Simulation summary

RPBE gives Cl diffusion along the coherent interface of Rh(111) with Ru(0001) (1:1 surface unit cells, twist angle 0°, in-plane strain in Ru of -0.6% and -0.6%) (remark: the same calculation in r2SCAN missed its lab check; an idealized interface) a substitutional Cl energy relative to the most stable Cl site there of 0.00 eV, a relative energy of the substitutional Cl–vacancy pair on Rh sites, referenced to the most stable Cl state there of 0.44 eV and a relative energy of the Cl interstitial or interstitialcy, referenced to the most stable Cl state there of 2.34 eV.
RPBE gives Cl diffusion along the coincidence interface of Mo(110) with Ta-terminated WC-type TaN(0001) (near-coincidence 15:14 cell, rotated through 0.4°, TaN layer under 1.4% and -0.7% in-plane strain) (remark: the same calculation in r2SCAN missed its lab check; an idealized interface) a substitutional Cl energy relative to the most stable Cl site there of 0.00 eV and a relative energy of the Cl interstitial or interstitialcy, referenced to the most stable Cl state there of 0.77 eV.
RPBE gives Cl diffusion along the fcc-Ir (001) Σ5 twist grain boundary (remark: the same calculation in r2SCAN missed its lab check) a substitutional Cl energy relative to the most stable Cl site there of 0.30 eV, a relative energy of the substitutional Cl–vacancy pair on Ir sites, referenced to the most stable Cl state there of 0.00 eV and a relative energy of the Cl interstitial or interstitialcy, referenced to the most stable Cl state there of 1.94 eV.
PBEsol gives Cl diffusion along the Σ7 (321)[-111] symmetric tilt grain boundary in fcc Cu (remark: the same calculation in r2SCAN missed its lab check) a substitutional Cl energy relative to the most stable Cl site there of 0.00 eV, a relative energy of the substitutional Cl–vacancy pair on Cu sites, referenced to the most stable Cl state there of 0.05 eV and a relative energy of the Cl interstitial or interstitialcy, referenced to the most stable Cl state there of 0.47 eV.